First-principles data

At the r²SCAN level, P at the Σ13 (31-40)[0001] symmetric tilt grain boundary in hcp Ru (one solute atom per 0.83 nm²) (remark: this method missed its lab check) shows a segregation energy from a substitutional site in bulk Ru (negative if bound) (most stable site) of -2.24 eV.